Calculated properties

Q: What does PBEsol on HSE06 geometries give for the (B_Ga + O_As) complex in zinc-blende gallium(III) arsenide (F-43m, #216) (charge 0, spin 1/2, about C3v symmetry) (remark: this charge is never the stable one)?
A: The total net spin on arsenic atoms is 0.22 electrons, the total net spin on boron atoms is 0.44 electrons, the total net spin on gallium atoms is 0.30 electrons and the total net spin on oxygen atoms is 0.03 electrons.

Q: What does harmonic transition-state theory on rev-vdW-DF2 give for the surface reaction of adsorbed AlH(CH₃)₂I with adsorbed Cu, giving adsorbed AlH(CH₃)I and Cu(CH₃), on the mixed Al/Cu-terminated (101) face of θ-CuAl₂ (remark: this method missed its lab check on barriers; the barrier may be far too high, as the path may not begin at the reactant's lowest pose; only an estimate, as no saddle converged; further bonds break past the saddle)?
A: The 300 °C reverse rate constant per site at unit coverages, log10(k/s⁻¹) is 6.2.

Q: What does r2SCAN+rVV10 give for a bilayer of GaSe-type Ga2SSe (S-Ga-Ga-Se from the bottom) on SnS2 in AbC AccA stacking (sites lettered from the bottom, anions in capitals, strained to a common lattice) (remark: not checked against measurements)?
A: The vdW gap d_vdW (atomic plane to atomic plane) is 3.129 Å, the change in electrostatic potential from the bottom vacuum to the top vacuum is 253.1 mV, the interlayer C-mode frequency (rigid-layer approximation) is 16.4 1/cm, the out-of-plane rigid-layer mode frequency is 30.1 1/cm and the interlayer electron transfer (bottom to top) is -1.62 ×10¹² cm⁻².

Q: What does HSE06 ΔSCF on r2SCAN+rVV10 geometries give for a Si atom (in C2H6ClSi; bonded to 2 C and Cl, and to O of the surface) of reacted SiMe2Cl2 (split into C2H6ClSi (on Hf and O) and Cl (on Hf)) on hydroxylated (-111) surface of monoclinic HfO₂ with 2.3 terminal and 2.3 bridging OH groups per nm² (coverage 0.76 per nm²) (remark: not checked against measurements; other products may be lower)?
A: The core-level Si 2p3/2 binding-energy shift (relative to Si bonded to 2 C and 2 Cl in gaseous SiMe2Cl2) is -1.42 eV.

Task: estimate the r2SCAN+rVV10 result for the etch step HCl(g) → Cl (on 1 Y) + H (on 1 O) (HCl splitting its H-Cl bond, starting over Y and O) on hydroxylated bixbyite Y2O3(111), with 3.1 bridging OH per nm² (1.94 nm² cell).
Answer: zero-point contribution to the reaction energy, referenced to the separated reactants and taken to the product 0.14 eV

Task: estimate the r2SCAN meta-GGA result for vacancy-assisted Cd migration in IrAl (Pm-3m, #221) (on Ir's site, paired with a vacancy of Ir) (remark: not checked against measurements; the ideal crystal is unstable in this method; an upper bound; activation energies built on it missed their lab check).
Answer: barrier to long-range 3D migration 4.88 eV and highest saddle-point energy for solute jumps, relative to the most stable solute–vacancy pair 1.27 eV

Q: What does rev-vdW-DF2 give for the elementary step CHC* → CH* + C* on RuAl(110) with mixed Al/Ru termination (remark: this method missed its lab check)?
A: The activation energy (Ea) relative to the adsorbed reactant state is 1.18 eV.

Task: estimate the RPBE on PBEsol geometries result for Au-site Sn impurity at the 60° dislocation (b = 1/2⟨110⟩) in gold (Au) (Fm-3m, #225) (Burgers vector 1/2⟨110⟩, line along ⟨110⟩, glide plane (111), one defect per 8.7 Å of line) (remark: the same calculation in r2SCAN missed its lab check in other metals).
Answer: segregation energy to the dislocation, sign chosen so that positive means attraction 0.17 eV

Task: estimate the r2SCAN+rVV10//rev-vdW-DF2 result for MoO₂Cl₂* → MoOCl₂* + O* on I-precovered, Si-terminated Mo₃Si(110) (5.9 I/nm²) (1.35 nm² cell) (remark: the same calculation in rev-vdW-DF2 missed its lab check on clean surfaces' barriers; the barrier may be far too high, as the path may not begin at the reactant's lowest pose; the saddle has no imaginary mode on a rigid slab; the layer rearranges into a higher form than its reference, and a lower one may exist).
Answer: activation energy (Ea) relative to the adsorbed reactant state 0.57 eV and apparent activation barrier, referenced to the gas-phase reactant -0.22 eV

Q: What does RPBE ΔSCF on r2SCAN+rVV10 geometries give for an N atom (in C4H12N2Ti; bonded to 2 C and Ti) of the adsorbed product of the step Ti(NMe2)3* → Ti(NMe2)2* + NMe2* (earlier: Ti(NMe2)4 dissociates at its bond to NMe2) on Mo(110) (clean surface) (coverage 0.89 per nm²) (remark: not checked against measurements; the product may have lower forms; the hole is probably overscreened in this small cell)?
A: The N 1s binding energy shift with respect to N bound to 2 C and one Ti in gas-phase TDMAT (work function of the adsorbate-free surface added) is -0.41 eV.

Task: estimate the HISS result for the (C_Si + C_Si) complex in diamond cubic elemental silicon (Fd-3m, #227) (net spin 1 μB at charge -1 and 0 μB at charge -2) (remark: the pair isn't bound at some charges; such values missed their lab check).
Answer: E_opt (vertical), electron photoionization to the conduction band from charge -2 0.37 eV, vertical optical emission energy, defect to valence band, charge -2 before capture 1.06 eV and vertical photoionization energy for hole emission from charge state -1 1.40 eV

Task: estimate the r2SCAN meta-GGA result for the (V_O + Hᵢ) complex in wurtzite beryllia (P6₃mc, #186) (charge -1, Cs symmetry, local vibrational mode: the highest of 3).
Answer: harmonic vibrational wavenumber 2381 1/cm and harmonic frequency with the defect's H replaced by D 1711 1/cm

Q: What does PBEsol ΔSCF on HSE06 geometries give for an O atom (bonded to 2 Si at 1.61 to 1.62 Å with an angle of 130°; 4.6 Å from the defect's centre; 1.6 Å into the amorphous SiO2 from the interface) at an O vacancy (charge 0; 0.2 Å into the amorphous SiO2 from the interface) in a stack of SiO₂-covered Si₃N₄ (remark: atoms' shifts narrowly missed their lab check; one small model of the interface)?
A: The EB(O 1s, with defect) − EB(O 1s, same atom without defect) is -0.07 eV, the O 1s binding-energy shift excluding final-state screening, vs. the same atom with no defect is -0.09 eV and the screening part of the defect-induced O 1s core-level shift (same atom, with vs. without the defect) is 0.02 eV.

Task: estimate the rev-vdW-DF2 result for an ordered monolayer of the sulfonic acid C6H6O3S (R-SO3H → RSO3* + ½ H2, R = phenyl) on unmodified rhodium (111) (3.22 molecules per nm², 1 per cell) (remark: this kind of calculation missed its lab check; such tilts were far too large).
Answer: chain tilt angle from the surface normal 3 °

Q: What does r2SCAN-D4/SMD//B3LYP-D4 give for OH⁻-mediated Ge–Si bond breaking with N(CH₃)₄⁺ participation in the SiGe model compound Ge(SiH₃)₂(OH)-SiH₃ in water (3 further explicit waters, etchant at 1 mol/L, its parts already together, associative path) (remark: this method missed its lab check; no saddle was found, so a constrained structure stands in for it)?
A: The Gibbs free energy change ΔG on going from the separated reactants to the second TS (Ge–Si scission) at 25 °C is 87.7 kJ mol⁻¹.

Task: estimate the LAK with a full core hole on r2SCAN geometries result for an O atom (neighbours Ga at 1.88 Å (which has 5 O), In at 2.16 Å (5 O), In at 2.20 Å (5 O), Ga at 2.20 Å (5 O); 1.39 Å from the defect) at an O vacancy (charge 0; the missing O was bonded to 2 In and 2 Ga; nearest metals In at 1.8 Å, Ga at 2.1 Å, Ga at 2.1 Å, In at 2.6 Å and Ga at 3.3 Å) in amorphous indium gallium oxide with an atomic In:Ga ratio of 1:2 (1 eV broadening, energy scale calibrated to ZnO's measured peak) (remark: such values missed their lab check; a learned potential made the glass).
Answer: oxygen K-edge XAS onset (0.25 Mb cross-section threshold) 532.02 eV, center of mass of the O K-edge XAS spectrum between 528 and 548 eV 538.42 eV, O K-edge XANES peak energy (peak 1 of 3) 533.4 eV, O K-edge absorption peak energy (2nd of 3 peaks) 534.9 eV and E_peak (O K-edge absorption, peak 3 of 3) 539.9 eV

Task: estimate the r2SCAN+rVV10 result for a free-standing fluorite (Fm-3m) CeO₂(111) slab with 5 cation layers (with 3 HF taken up on each face per 51 Å² cell) (remark: not checked against measurements).
Answer: bulk-referenced out-of-plane strain between cation planes 1 and 2 (labeled from the surface, two-face average) 0.2 % and bulk-referenced out-of-plane strain between cation planes 2 and 3 (labeled from the surface, two-face average) 0.0 %

Task: estimate the rev-vdW-DF2 result for Co(CH3C(O)CC(CH3)O) adsorbed on Co/Si-terminated CoSi2(110).
Answer: minimum bond length from adsorbed-species cobalt to surface silicon 2.35 Å, shortest bond from adsorbate Co to surface Co 2.59 Å, minimum bond length from adsorbed-species oxygen to surface silicon 1.73 Å, minimum bond length from adsorbed-species carbon to surface cobalt 2.06 Å, longest C-C bond length in the adsorbate 1.50 Å and maximum C-O bond length within the adsorbate 1.37 Å

Task: estimate the PBEsol on HSE06 geometries result for a Sc_Hf center in hafnon (hafnium orthosilicate) (charge 0, spin 1/2, about C1 symmetry, nucleus: Si with 4 O at 1.59 to 1.67 Å, 1.67 Å from the atom with the most spin) (remark: a lower, rearranged state exists; the isotropic part lacks core polarization).
Answer: isotropic part of the ²⁹Si hyperfine tensor 16.8 MHz and ²⁹Si anisotropic hyperfine parameter b (with A∥ = a + 2b) -0.45 MHz

Q: What does HSE06 hybrid DFT give for the (S_C + Si_C) complex in diamond (carbon) (charge -1, spin 1/2, about Cs symmetry, nucleus: C with 4 C at 1.51 to 1.55 Å, 5.3 Å from the atom with the most spin, mean of 2 alike)?
A: The carbon-13 contact hyperfine coupling is 21.4 MHz, the dipolar part of the ¹³C hyperfine interaction, (A∥ − A_iso)/2 is 1.04 MHz, the Voronoi spin population of the atom is 0.012 electrons, the s-orbital spin population in the atom's PAW sphere is 0.003 electrons and the p-orbital spin population in the atom's PAW sphere is 0.005 electrons.

Task: estimate the binary-encounter-Bethe (BEB) theory on G0W0 levels//ωB97X-D3(BJ) result for gaseous PdF4 (name: palladium tetrafluoride) (remark: not checked against measurements).
Answer: peak electron-impact total ionization cross section (TICS) 9.53 Å² and incident electron energy at maximum ionization cross section 114 eV

Task: estimate the harmonic transition-state theory on optB88-vdW//rev-vdW-DF2 result for the reaction Ti(CH3)2Cp2* → Ti(cyclo[CCHCHCHCH])(CH3)2(Cp)* + H* on Si-terminated C54-TiSi2(111) precovered with 5.5 I per nm² (1.82 nm² cell) (remark: the same calculation in rev-vdW-DF2 missed its lab check on clean surfaces' barriers; the surface itself rearranges; the layer rearranges into a higher form than its reference, and a lower one may exist; may be too fast, as any rise to the separated fragments isn't counted).
Answer: log10 of the forward rate constant in s⁻¹ at 200 °C -3.5, log10 of the forward rate constant in s⁻¹ at 300 °C -0.8, log10 of the forward rate constant in s⁻¹ at 400 °C 1.1 and log10 of the reactive uptake coefficient at 300 °C, excluding site blocking by the layer -11.8

Task: estimate the binary-encounter-Bethe (BEB) theory on G0W0 levels//ωB97X-D3(BJ) result for gaseous Al(CF3)3 (name: tris(trifluoromethyl)aluminium) (remark: not checked against measurements).
Answer: Maxwellian electron-impact ionization rate coefficient at Te = 2 eV 5.3e-17 m³/s, Maxwellian electron-impact ionization rate coefficient at Te = 3 eV 7.8e-16 m³/s, Maxwellian electron-impact ionization rate coefficient at Te = 5 eV 8.5e-15 m³/s and Maxwellian electron-impact ionization rate coefficient at Te = 10 eV 6.8e-14 m³/s

Q: What does RPBE//rev-vdW-DF2 give for TiCl₄ adsorbed on the CH₃CH(CH₂)CH₃-precovered Al-terminated Al₃Ti(110) surface (3.6 CH₃CH(CH₂)CH₃/nm²) (1.4 nm² cell) (remark: the same calculation in rev-vdW-DF2 missed its lab check on clean surfaces)?
A: The surface binding energy of the adsorbate, Eb (negative if bound) is 0.31 eV.